Calculated properties

[LDA] orthorhombic BaSr₅Sn₂Te₈ (space group Amm2) (remark: doubtful: it includes the strain energy of another functional's geometry): alloy formation enthalpy from the Pmm2 parent compounds Ba₃SnTe₄ and Sr₃SnTe₄ = 7.138 meV atom⁻¹